DFT results

| Compound | Symmetry | Case | Functional | Remark | Result |
|---|---|---|---|---|---|
| Zr3MoC4 | C2/m | +3% uniaxial strain along [001] | DFT (r2SCAN) | - | density of states within about 0.2 eV of the Fermi level 0.354 states/eV per atom; energy relative to the unstrained cell 14.01 meV/atom; uniaxial stress, positive in tension 12.21 GPa |
| Sr2AlTaO6 | P4/mmm | +1.5% biaxial strain in the (001) plane, other dimensions held | DFT-PBE | doubtful | electron effective mass 0.44 m_e |
| SrPbZr2O6 | I-42m | - | SevenNet-0 (machine-learned potential) | without LO-TO splitting | highest zone-center phonon 766 cm-1 |
| MgCu3O4 | P-43m | at 12 GPa | DFT (LDA) | - | calculated band gap 0.00 eV |